DFT results

Crystal, Space group, Case, Theory, Ratio of the best axis's peak power factor with holes at 600 K by AMSET to the worst axis's at that doping, Peak figure of merit with holes at 600 K for an assumed lattice, Holes' deformation potential [eV], "Electronic permittivity, as AMSET was given it"
AsSe₂, "P2₁, #4", "temperature: 600, carriers: holes, doping: 19", r2SCAN, 1.3, 0.45, 1.3, 10.2
ordered InAs₀.₅P₀.₅, "I-42d, #122", "temperature: 600, carriers: holes, doping: 19", r2SCAN, 1.0, 0.94, 1.7, 11.0